Simulation summary

Q: What does rev-vdW-DF2 give for the reaction Al(acac)(CH3)* → Al(CH3)* + acac* on Mo(321) (acac: acetylacetonate)?
A: The Al-O distance in the transition state (breaking bond) is 2.44 Å, the magnitude of the transition state's imaginary frequency (rigid slab) is 101 cm-1, the net Bader charge on the adsorbate in the transition state is -1.41 e and the zero-point correction to the forward barrier is -0.10 eV.

Q: What does rev-vdW-DF2 give for the reaction AlO* → Al* + O* on Al-terminated RuAl(100)?
A: The Al-O distance in the transition state (breaking bond) is 3.44 Å, the magnitude of the transition state's imaginary frequency (rigid slab) is 87 cm-1, the net Bader charge on the adsorbate in the transition state is -1.63 e and the zero-point correction to the forward barrier is -0.01 eV.

Q: What does rev-vdW-DF2 give for Al(CH3CH(CH2)CH3)(acac)_ads → Al(CH3CH(CH2)CH3)_ads + acac_ads on an Al3Sc(111) slab with a mixed Al/Sc surface layer (acac: acetylacetonate) (remark: DFT didn't follow the whole path)?
A: The Al-O distance in the transition state (breaking bond) is 2.48 Å, the magnitude of the transition state's imaginary frequency (rigid slab) is 103 cm-1, the net Bader charge on the adsorbate in the transition state is -2.37 e and the zero-point correction to the forward barrier is -0.04 eV.